DFT results

* amorphous InGaZnO4 surface with OH at an areal density of 6.9 nm⁻², N atom (bonded to H, C and Si, and to Ga of the surface) of intact adsorbed SiH2(NHtBu)2, adsorption density 0.43 nm⁻²: r2SCAN ΔSCF on r2SCAN+rVV10 geometries (remark: not checked against measurements; one small patch, and a learned potential made the glass; the surface is metastable, as it has a lower form; a bond of the surface opens) core-level N 1s binding-energy shift (relative to N bonded to H, C and Si in gaseous SiH2(NHtBu)2) 0.10 eV, initial-state part of the N 1s shift (relative to N bonded to H, C and Si in gaseous SiH2(NHtBu)2) 1.49 eV, final-state (screening) part of the N 1s shift (relative to N bonded to H, C and Si in gaseous SiH2(NHtBu)2) -1.39 eV
* amorphous In-Zn oxide (In:Zn = 5:1), O atom (bonded to 3 In and 1 Zn; 3.42 Å from the defect) at an O vacancy (charge +2; the missing O was bonded to 1 In and 2 Zn; nearest metals Zn at 2.0 Å, Zn at 2.1 Å, In at 2.3 Å, Zn at 3.2 Å and In at 3.6 Å): r2SCAN (remark: such values missed their lab check; a learned potential made the glass) oxygen-17 quadrupolar coupling C_Q 3.26 MHz, electric field gradient asymmetry parameter 0.47
* a single Hf adatom on bare β-Si3N4(0001): PBEsol (remark: the same calculation in r2SCAN+rVV10 missed its lab check on barriers; the adatom is metastable, as it's lower once it enters or rearranges the surface; it may sink or react before it hops; the surface is metastable, as it has a lower form) Ea for hopping along the fast-diffusion direction 2.743 eV
* SiHCl3/NbSi2(10-12) (Si-terminated, Si precoverage 13.7 nm⁻²), periodic surface cell of 1.53 square nanometres: optB88-vdW//rev-vdW-DF2 (remark: the same calculation in rev-vdW-DF2 missed its lab check on clean surfaces; the layer has a lower arrangement that the search missed) Ead (negative = bound) -0.60 eV
* ordered Ga0.25Al0.75P (space group P-43m), interstitial Ru atom, chemically ordered alloy: r2SCAN with HSE06 band edges (remark: a lower state may be missing; less sure for a partly filled d or f shell; a charge may not be stable) trap level Et − Ev (0/−2) 2.06 eV, trap depth Ec − Et (0/−2) 0.25 eV
* (-111) facet of HfF4, reaction Hf(hfac)2* + 2 F* → Hf vacancy + HfF2(hfac)2(g) at a top Hf atom (originally bonded to 6 F), in-plane supercell area: 1.78 nm2: ωB97M-V//r2SCAN+rVV10 (remark: not checked against measurements) energy cost of releasing the etch product from the surface into the gas phase 3.43 eV
* inward diffusion of Si at the ferromagnetic Ni(100) surface, 1.8 Si atoms/nm², from its most stable site on the surface to that 2.15 to 4.3 Å deep: RPBE + harmonic transition-state theory on rescaled rev-vdW-DF2 geometries and vibrations (remark: not checked against measurements; the saddle leads to a state with a displaced host atom) log₁₀(k/s⁻¹) at 200 °C -18.9, log₁₀(k/s⁻¹) at 300 °C -13.4, log₁₀(k/s⁻¹) at 400 °C -9.6
* CH3CH2I* → CH3CHI* + H* on Ir(111) at a MeCp precoverage of 1.9 nm⁻², periodic surface cell of 1.61 square nanometres: RPBE//rev-vdW-DF2 (remark: not checked against measurements) energy change of the surface reaction, each species adsorbed on its own 0.33 eV
* amorphous phase of In-Ga-Zn-O with 1:1:4 cation stoichiometry, O atom (bonded to 2 In and 2 Zn at 1.91 to 2.18 Å), pristine, quenched model 5: r2SCAN with semicore states (remark: such values missed their lab check; a learned potential made the glass; the sign means little, as η is near 1) oxygen-17 quadrupolar coupling C_Q 2.21 MHz
* hydrogen-covered germanium (111) surface, neutral Al atom on Ge's site, 1.25 nm² simulation cell: rev-vdW-DF2//r2SCAN+rVV10 (remark: r2SCAN+rVV10 missed its lab check) energy of the substituent in the top layer relative to layer 8 (negative if favourable) 0.09 eV, layer-8-to-layer-2 segregation energy, negative if favored 0.06 eV, segregation energy from layer 8 to layer 3, negative if favorable 0.02 eV, energy change on moving the substituent from the eighth atomic layer to the fourth (negative if favourable) 0.02 eV, segregation energy from layer 8 to the surface layer, with the site's H released as ½ H2 gas (negative if favorable) 0.50 eV
* extra O atom at an interstitial site near the amorphous ZrO2/amorphous Al2O3 interface, 0.9 Å deep in the a-Al2O3 layer measured from interface 1, with bonds to 2 Al and 1 Zr when charged +2, and to 3 Al when charged -2: HSE06 (remark: one site in one model; the defect moves or rebonds away from this site; this method missed its lab check; includes rebonding) configuration coordinate displacement ΔQ for the +2/0 transition 7.1 amu^½ Å
* purple plague (AuAl2) (space group Fm-3m), freestanding (110) thin film (t = 2.97 nm), number of atomic layers: 14, T: 300 K, transport axis: [001]: PBEsol + non-self-consistent spin-orbit coupling on rescaled r2SCAN geometries (remark: not checked against measurements) ballistic conductance normalised to width 18.5 G₀/nm, ballistic conductance per unit cross-sectional area 0.483 ×10¹⁵ S/m², ballistic G/A as a fraction of the bulk value 0.731, conductivity ratio σ/σ_bulk assuming equal, constant relaxation times 0.453